Computed values

Formula & System & Theory & Remark & Result \\
\hline
ordered In$_{0.5}$Ga$_{0.5}$As & recoiling As atom, zinc blende, CuAu-type order, NN shell 2 Ga + 2 In, N = 144 atoms, 0 K, recoil at ~3° to [111] and 70° to the nearest bond, impact parameter 2.2 Å w.r.t. the As atom 3.3 Å ahead & r²SCAN molecular dynamics & - & maximum kinetic energy of any atom other than the PKA at a recoil energy of 6.91 eV 1.7 eV; maximum kinetic energy of any atom other than the PKA at a recoil energy of 8.29 eV 1.2 eV; maximum kinetic energy of any atom other than the PKA at a recoil energy of 9.09 eV 0.5 eV; maximum kinetic energy of any atom other than the PKA at a recoil energy of 9.95 eV 0.4 eV \\
HfO$_2$ & recoiling O atom, monoclinic baddeleyite, a < b < c, β = 99°, bonded to 3 Hf, 192-atom supercell at 0 K, recoil along [-0.48 0.21 1], 46° from pointing at a bonded neighbour, impact parameter 1.1 Å to the O atom 2.5 Å ahead & r²SCAN molecular dynamics & the pseudopotentials are a few % off in the closest collision & maximum kinetic energy of any atom other than the PKA at a recoil energy of 81 eV 18.0 eV; maximum kinetic energy of any atom other than the PKA at a recoil energy of 88.7 eV 15.7 eV \\